Calculated properties

* AlN (aluminum nitride), aluminum-site strontium, in its lowest form at each charge: HSE06 hybrid DFT (remark: not checked against measurements) change in formation energy at a hydrostatic volume change of -1.5% (charge 0) 322 meV, change in formation energy at a hydrostatic volume change of +1.5% (charge 0) -317 meV, change in formation energy at -2% biaxial strain in the (001) plane (charge 0) 661 meV, change in formation energy at +2% biaxial strain in the (001) plane (charge 0) -698 meV, change in formation energy at -1% strain under uniaxial stress along [100] in the most favourable orientation (charge 0) 104 meV, change in formation energy at +1% strain under uniaxial stress along [100] in the most favourable orientation (charge 0) -133 meV